According to r2SCAN+rVV10, a T-phase (P42/nmc) HfO2 (101) film with 8 layers of metal ions and vacuum on both sides (indexed on a 3.6 × 3.6 × 5.2 Å cell, with 4 × (O replaced by 2 F) on each face per 45 Å² cell) (remark: not checked against measurements; it may have no barrier to the lower form; only metastable; the k-mesh can miss a band edge) has an ionization potential (IP) at the face with the higher vacuum level of 8.29 eV, a lower of the two faces' vacuum levels minus the valence band edge energy of 8.14 eV, an electron affinity of the surface with the higher vacuum level of 3.55 eV, an electron affinity χ at the face with the lower vacuum level of 3.40 eV and a calculated electronic band gap (counting any surface states) of 4.74 eV.